Calculated properties

AlPSeS₂ (C2/m); HSE06+D3(BJ); calculated band gap 1.39 eV
CdZn₄S₃Te₂ (R3m); DFT-HSE06; calculated band gap 1.29 eV
ordered W₀.₇₅Mo₀.₂₅C (P-6m2); WC; calculated band gap 0.00 eV
HfPbGe₂O₈ (C2/m), using the HfSnGe₂O₈ cell parameters; SOGGA11-X; calculated band gap 5.26 eV
GeBiSe₃ (R-3); DFT (LDA); calculated band gap 0.00 eV
magnesium tin oxide (MgSnO₃) (P2₁/m), using the MgGeO₃ cell parameters; GW (G0W0@r2SCAN); calculated band gap 3.85 eV; vs experimental value: MgSnO3 (phase not stated): optical gap = 3.38 eV (film, direct allowed, spray-deposited from 1:1 Mg:Sn solution, annealed at 500 C, Tauc plot)
β-Ge3N4 (P63/m), at 5 GPa; DFT-HSE06; calculated band gap 4.11 eV
scandium titanium nitride (ScTi₃N₄) (Pm-3m); HISS; calculated band gap 0.00 eV
chromium nickel platinum nitride (Cr₂NiPtN) (P4/mmm); HISS; calculated band gap 0.00 eV
CaLa2Au (R-3m); optB88-vdW; calculated band gap 0.00 eV
LuGeTe₃ (P-31m); rVV10; calculated band gap 0.47 eV
Zr-Ta-Ir-Rh compound Zr₆Ta₃Ir₂Rh (Cmmm); DFT-r2SCAN; calculated band gap 0.00 eV
In₄N₃As (P3m1), under uniaxial strain of -3.6% in the [0001] direction, other dimensions fixed; HISS; calculated band gap 0.00 eV
Ag₂HgCl₂Br₂ (C2); DFT (LDA); calculated band gap 1.05 eV
AgGeSb (F-43m); DFT-HSE06; calculated band gap 0.00 eV
strontium zirconium oxide (SrZrO₃) (R3c); DD-RSH-CAM; calculated band gap 6.71 eV